Computed values

| Compound | Case | Method | Remark | Result |
|---|---|---|---|---|
| phosphosilicate glass (P/Si molar ratio 0.125, simulated as Si₃₂P₄O₇₄) | reaction P-O + H2O → P-OH + H-O of one molecule with one P-O bond, single representative site, bond length 1.54 Å, bond angle 157° at the leaving O, nearest neighbors 4 O for the attacked P and 1 P and 1 Si for the leaving O | transition-state theory on r2SCAN+rVV10 | not checked against measurements; the glass is a bond-switching model; other bonds change too; the highest of 2 saddles; the H passes by way of another atom; includes the molecule's move from another atom, where it may react more easily; a higher saddle may lie on the way; no tunnelling or back reaction | log₁₀(k_0/s⁻¹) at 25 °C, with the zero-point term absorbed into the prefactor k_0 15.2; decadic logarithm of the rate coefficient in s⁻¹ for a molecule in the site neighbouring the bond at 400 °C 6.3; log₁₀(k_0/s⁻¹) at 400 °C, with the zero-point term absorbed into the prefactor k_0 14.3; decadic logarithm of the rate coefficient in s⁻¹ for a molecule in the site neighbouring the bond at 900 °C 9.5; log₁₀(k_0/s⁻¹) at 900 °C, with the zero-point term absorbed into the prefactor k_0 14.1 |
| OSG (SiCOH) with one methyl group per three Si atoms (modeled as Si₃₀C₁₀O₅₅H₃₀) | reaction Si-CH3 + HF → Si-F + CH4 of one molecule with one Si-CH3 bond, for one representative 1.84 Å Si–C bond, attacked Si coordinated by 3 O and 1 C, leaving C by 3 H and 1 Si, at 111°, 111° and 111° to the breaking bond | transition-state theory on r2SCAN+rVV10 | not checked against measurements; the glass is a bond-switching model; no tunnelling or back reaction | log₁₀(k_0/s⁻¹) at 900 °C, with the zero-point term absorbed into the prefactor k_0 12.0 |
| non-crystalline SiC hydrogenated to 42 at.% H (cell formula Si₄₀C₄₄H₆₀) | reaction Si-C + NH3 → Si-NH2 + H-C of one molecule with one Si-C bond, for cleavage of one typical Si–C bond of length 1.88 Å, Si center bound to 4 C, departing C bound to 2 H and 2 Si, angles at C of 107°, 108° and 111° to the bond | transition-state theory on r2SCAN+rVV10 | not checked against measurements; the glass is a bond-switching model; no tunnelling or back reaction | log₁₀(k_0/s⁻¹) at 900 °C, with the zero-point term absorbed into the prefactor k_0 10.9 |
| amorphous-phase MgSiO₃ | reaction Mg-O + HF → Mg-F + H-O of one molecule with one Mg-O bond, at one 2.02 Å bond picked for a low product, with the attacked Mg bonded to 5 O, and the leaving O to 1 Si and 2 Mg at angles of 91° and 137° to the bond | transition-state theory on r2SCAN+rVV10 | not checked against measurements; a learned potential made the glass; other bonds change too; rough, as the saddle's unstable mode wasn't resolved; a higher saddle may lie on the way; no tunnelling or back reaction | log₁₀(k_0/s⁻¹) at 25 °C, with the zero-point term absorbed into the prefactor k_0 12.6; log₁₀(k_0/s⁻¹) at 400 °C, with the zero-point term absorbed into the prefactor k_0 12.8; log₁₀(k_0/s⁻¹) at 900 °C, with the zero-point term absorbed into the prefactor k_0 12.9 |
| porous organosilicate glass (SiCOH) with two methyl groups to three Si (modelled as Si27C18O45H54) | reaction Si-CH3 + H2 → Si-H + CH4 of one molecule with one Si-CH3 bond, at one 1.83 Å bond picked as typical, with the attacked Si bonded to 3 O and 1 C, and the leaving C to 3 H and 1 Si at angles of 110°, 110° and 112° to the bond | transition-state theory on r2SCAN+rVV10 | not checked against measurements; the glass is a bond-switching model; other bonds change too; no tunnelling or back reaction | log₁₀(k_0/s⁻¹) at 25 °C, with the zero-point term absorbed into the prefactor k_0 9.0; decadic logarithm of the rate coefficient in s⁻¹ for a molecule in the site neighbouring the bond at 400 °C -13.6; log10 of the rate in s⁻¹, normalized per bond, at the equilibrium gas loading for 1 bar and 400 °C -16.1; log₁₀(k_0/s⁻¹) at 400 °C, with the zero-point term absorbed into the prefactor k_0 9.1; decadic logarithm of the rate coefficient in s⁻¹ for a molecule in the site neighbouring the bond at 900 °C -4.1; log10 of the rate in s⁻¹, normalized per bond, at the equilibrium gas loading for 1 bar and 900 °C -6.4 |
| amorphous-phase Al₂O₃ | reaction Al-O + H2O → Al-OH + H-O of one molecule with one Al-O bond, local geometry of one bond selected for a low transition state: length 1.72 Å, Al–O–Al angles involving it 127° and 148°, 4 O nearest neighbours at the attacked Al, 3 Al at the leaving O | transition-state theory on r2SCAN+rVV10 | not checked against measurements; a learned potential made the glass; other bonds change too; includes the molecule's move from another atom, where it may react more easily; the attacked bond doesn't fully break; a higher saddle may lie on the way; no tunnelling or back reaction | log₁₀(k_0/s⁻¹) at 25 °C, with the zero-point term absorbed into the prefactor k_0 13.9; log₁₀(k_0/s⁻¹) at 400 °C, with the zero-point term absorbed into the prefactor k_0 13.3; log₁₀(k_0/s⁻¹) at 900 °C, with the zero-point term absorbed into the prefactor k_0 13.1 |
| amorphous SiO₂ (OH/Si = 1/6, modeled as Si₃₆O₇₅H₆) | reaction Si-OH + H2 → Si-H + H2O of one molecule with one Si-OH bond, at a representative 1.62 Å Si–O bond, with the attacked Si coordinated by 4 O, and the leaving O by 1 H and 1 Si at 124° to that bond | transition-state theory on r2SCAN+rVV10 | not checked against measurements; the glass is a bond-switching model; no tunnelling or back reaction | log₁₀(k_0/s⁻¹) at 900 °C, with the zero-point term absorbed into the prefactor k_0 11.3 |
| borophosphosilicate glass with three B and two P to 14 Si (modelled as Si28B6P4O75) | reaction P=O + NH3 → P(NH2)-OH of one molecule with one P=O bond, at one 1.45 Å bond picked as typical, with the attacked P bonded to O at 1.45, O at 1.56, O at 1.57 and O at 1.58 Å, and the double bond's O to 1 P | transition-state theory on r2SCAN+rVV10 | not checked against measurements; the glass is a bond-switching model; no tunnelling or back reaction | log₁₀(k_0/s⁻¹) at 900 °C, with the zero-point term absorbed into the prefactor k_0 11.0 |
| amorphous-phase TiO₂ | reaction Ti-O + NH3 → Ti-NH2 + H-O of one molecule with one Ti-O bond, representative scissile bond of 1.82 Å, attacked Ti center 5-fold coordinated by O, departing O 2-fold by Ti with a bond angle of 146° | transition-state theory on r2SCAN+rVV10 | not checked against measurements; a learned potential made the glass; other bonds change too; the attacked bond doesn't fully break; no tunnelling or back reaction | log₁₀(k_0/s⁻¹) at 25 °C, with the zero-point term absorbed into the prefactor k_0 15.1; log₁₀(k_0/s⁻¹) at 400 °C, with the zero-point term absorbed into the prefactor k_0 13.8; log₁₀(k_0/s⁻¹) at 900 °C, with the zero-point term absorbed into the prefactor k_0 13.5 |
| hydrogenated amorphous silicon carbonitride (SiCN:H) with 39% H (modelled as Si36N22C28H54) | reaction Si-C + HCl → Si-Cl + H-C of one molecule with one Si-C bond, at one 1.92 Å bond picked for a low transition state, with the attacked Si bonded to 2 N and 2 C, and the leaving C to 1 H and 3 Si at angles of 93°, 102° and 146° to the bond | transition-state theory on r2SCAN+rVV10 | not checked against measurements; the glass is a bond-switching model; the highest of 2 saddles; rough, as the saddle's unstable mode wasn't resolved; no tunnelling or back reaction | log₁₀(k_0/s⁻¹) at 25 °C, with the zero-point term absorbed into the prefactor k_0 10.9; decadic logarithm of the rate coefficient in s⁻¹ for a molecule in the site neighbouring the bond at 400 °C 9.0; log10 of the rate in s⁻¹, normalized per bond, at the equilibrium gas loading for 1 bar and 400 °C 5.5; log₁₀(k_0/s⁻¹) at 400 °C, with the zero-point term absorbed into the prefactor k_0 11.1; decadic logarithm of the rate coefficient in s⁻¹ for a molecule in the site neighbouring the bond at 900 °C 9.9; log10 of the rate in s⁻¹, normalized per bond, at the equilibrium gas loading for 1 bar and 900 °C 5.6 |
| amorphous-phase Si₂N₂O | reaction Si-O + HCl → Si-Cl + H-O of one molecule with one Si-O bond, one bond chosen for a low TS, 1.63 Å long, coordination 3 O + 1 N at the attacked Si and 2 Si at the leaving O, angle at that O 122° | transition-state theory on r2SCAN+rVV10 | not checked against measurements; a learned potential made the glass; the attacked bond doesn't fully break; no tunnelling or back reaction | log₁₀(k_0/s⁻¹) at 900 °C, with the zero-point term absorbed into the prefactor k_0 13.2 |
| a-SiN:H with 20 at.% H (Si₄₄N₆₂H₂₆ model) | reaction Si-N + CH3OH → Si-OCH3 + H-N of one molecule with one Si-N bond, one representative bond, length 1.74 Å, reacting Si center with 1 H and 3 N neighbors, departing N with 3 Si at 111° and 126° relative to the bond | transition-state theory on r2SCAN+rVV10 | not checked against measurements; the glass is a bond-switching model; the attacked bond doesn't fully break; no tunnelling or back reaction | log₁₀(k_0/s⁻¹) at 25 °C, with the zero-point term absorbed into the prefactor k_0 14.8; decadic logarithm of the rate coefficient in s⁻¹ for a molecule in the site neighbouring the bond at 400 °C 5.2; log10 of the rate in s⁻¹, normalized per bond, at the equilibrium gas loading for 1 bar and 400 °C -16.0; log₁₀(k_0/s⁻¹) at 400 °C, with the zero-point term absorbed into the prefactor k_0 13.7; decadic logarithm of the rate coefficient in s⁻¹ for a molecule in the site neighbouring the bond at 900 °C 8.5; log10 of the rate in s⁻¹, normalized per bond, at the equilibrium gas loading for 1 bar and 900 °C -7.8 |